Calculated properties

formula; space group; theory; unscreened Drude plasma frequency ħω_p [eV]; minimum principal-axis bare plasma energy ħω_p,min [eV]; lowest bulk plasmon energy [eV]; plasmonic FOM (−Re ε/Im ε) at 633 nm; solar absorptivity of the opaque material [%]; visible light transmission (VLT) through a 10 nm film [%]
YFe₃Ga₂; #191; r²SCAN; 3.95; 2.80; 15.88; 0.16; 42; 28